crystal, symmetry, system, method, remark, E_surf [J/m^2]
Ti7Fe17Si8, Fm-3m, (110) surface, DFT-r2SCAN, -, 2.61
tetragonal AlGaZnGeN4(1 0 3) surface, #82, -, DFT-r2SCAN, -, 2.54
Y2HfO5, Cmcm, (011) surface, DFT-r2SCAN, -, 1.13
cubic VIrGe (vanadium iridium germanide), #216, (1 1 1) facet, DFT-r2SCAN, may be polar, 2.02
AuGaTe2, I-42d, (101) surface, DFT-r2SCAN, -, 0.22
AlSi4C4N, Cmc21, (130) surface, DFT-r2SCAN, -, 2.68
orthorhombic CdSbAs(0 1 0) surface, #24, -, r2SCAN+rVV10, -, 0.64
tetragonal BeS2 (beryllium sulfide), #113, (0 0 1) facet, DFT-r2SCAN, -, 0.05
orthorhombic WRuB4 (tungsten ruthenium boride), #51, (0 1 1) facet, DFT-r2SCAN, -, 2.99
tetragonal intermetallic Y2Au6Cd(0 0 1) surface, #139, -, DFT-r2SCAN, -, 0.95
rhombohedral Na2YScSe4 (sodium yttrium scandium selenide), #166, (01-18) facet, DFT-r2SCAN, -, 0.40
tetragonal intermetallic AgZn3(2 1 0) surface, #115, -, DFT-r2SCAN, -, 0.97